At the DFT-r2SCAN level, interstitial H at the Frank partial of interstitial type in C [Fd-3m] (Burgers vector 1/3⟨111⟩, line along ⟨110⟩, fault plane (111), core structure: 5/7 ring, with every atom fourfold, one defect per 10.1 Å of line) shows a nearest-neighbour distance of H in the bulk, charge state 0 of 1.13 Å, a net charge on the hydrogen atom from Löwdin population analysis, for the bulk defect with total charge 0 of 0.22 e, a Hirshfeld moment on the H atom in the bulk crystal (q = 0) of 0.04 μ_B and a relaxation volume in the bulk, charge state 0 of 5.0 Å³.
At the BEEF-vdW on rescaled rev-vdW-DF2 geometries level, F incorporated interstitially just under the mixed Al–Ni termination of NiAl(110) (adsorbate density 5.7 F nm⁻² (4/cell), lowest-energy subsurface position of the weakest-bound atom for depths down to 2.15 Å, remaining adsorbates on the surface) (remark: the same calculation in rev-vdW-DF2 missed its lab check on pure metals) shows a relative energy (on-surface fluorine taken as zero) of 2.02 eV.
At the PBEsol ΔSCF on r²SCAN+rVV10 geometries level, a surface Al atom (bonded to 5 O; 3.0 Å below the adsorbate-free surface's top heavy atom) beside reacted ZnEt2 (split into C2H5Zn (on O) and C2H5 (on Al)) on pristine am-Al2O3 surface (adsorbed at a surface density of 0.90 × 10¹⁴ per cm²) (remark: its lab check passed, but had no case like this; one small patch, and a learned potential made the glass; other products may be lower) shows a XPS chemical shift of Al 2p3/2 from the substrate component of 0.00 eV.
According to PBEsol on r²SCAN geometries, Ag on Au's site in AuAl2 [Fm-3m] (remark: not checked against measurements) has an Ag impurity formation energy, referenced to bulk Ag and bulk Au of 1.29 eV.
According to PBEsol ΔSCF on r²SCAN+rVV10 geometries, an Al atom (in CH3Al; bonded to C, and to 3 F of the surface) of reacted AlHMe2 (split into CH3Al (on F) and CH4 (with no bond to the surface)) on fluorinated monoclinic HfO2(-111) with a surface F density of 18.3 × 10¹⁴ cm⁻² (adsorbed at a surface density of 0.76 × 10¹⁴ per cm²) (remark: not checked against measurements; the surface is metastable, as it has a lower form; other products may be lower) has a core-level Al 2p3/2 binding-energy shift (relative to Al bonded to H and 2 C in gaseous AlHMe2) of 2.40 eV.
According to r²SCAN ΔSCF on r²SCAN+rVV10 geometries, an O atom (bonded to C and Al, and to Ga of the surface) of intact adsorbed AlMe2(OiPr) on bare GaN(10-10) (coverage 1.01 per nm²) (remark: not checked against measurements; at best metastable, as a reacted form is lower) has a ΔBE(O 1s) vs. O bonded to C and Al in AlMe2(OiPr)(g) of -0.07 eV, an initial-state part of the O 1s shift (relative to O bonded to C and Al in gaseous AlMe2(OiPr)) of 1.52 eV and a final-state (screening) part of the O 1s shift (relative to O bonded to C and Al in gaseous AlMe2(OiPr)) of -1.59 eV.
At the DFT-r2SCAN level, Ru diffusion along the Σ9 (221)[1-10] STGB in fcc Ir (remark: this method missed its lab check; not relaxed in its magnetic state) shows an E_segr vs the solute in its ground-state site in bulk Ir (<0 = bound) of -0.06 eV.
At the r²SCAN on HSE06 geometries level, Cd_{Sn} in rutile stannic oxide (charge +1, spin 3/2, about C1 symmetry, nucleus: Sn with 6 O at 1.99 to 2.12 Å, 2.12 Å from the atom with the most spin) shows a N↑ − N↓ in the atom's Voronoi cell of -0.008 electrons.
At the DFT-r2SCAN level, the (Ga_{Si} + C_{Si}) complex in alpha-quartz silicon dioxide [P3221] (lowest formation energy configuration for each q) (remark: its two charges lie on unlike sites or axes; not checked against measurements) shows a (0/−) level relative to the valence band maximum of 1.34 eV, a pressure coefficient of ε(0/-1) − E_V of -100 meV/GPa and a pressure coefficient of E_C − ε(0/-1) of 193 meV/GPa.
According to TASK, Ag interstitial near the amorphous Al2O3/amorphous InGaZn4O7 interface (interface 1, 0.1 Å into a-InGaZn4O7, charge +3: bonded to 4 O, charge +1: bonded to 4 O + 1 Zn) (remark: one site in one model; one charge is only metastable; the glass itself may hold the carrier; includes a wider rearrangement of the stack; the defect moves or rebonds away from this site; not converged with the cell's size; its depth differs with its charge) has a trap energy E_T − E_V for the +2/+1 transition, with respect to the a-InGaZn4O7 valence band of -0.16 eV.
According to DFT-PBEsol, an individual Sb adatom on the (2×1) reconstruction of Si(100) with all dimer atoms singly H-terminated (remark: not checked against measurements) has an E_ads (vs. isolated atom, negative = bound) of -2.215 eV.
At the harmonic transition-state theory on RPBE//rev-vdW-DF2 level, the reaction SiH3Cl* → SiH2Cl* + H* on Si-terminated IrSi(011) (axes b < a < c) precovered with 5.1 F per nm² (1.57 nm² cell) (remark: it may split as it lands; the reactant is unbound in this method, so this means little) shows a log10 of the forward rate constant in s⁻¹ at 200 °C of 10.1, a log10 of the forward rate constant in s⁻¹ at 300 °C of 10.4 and a log10 of the forward rate constant in s⁻¹ at 400 °C of 10.7.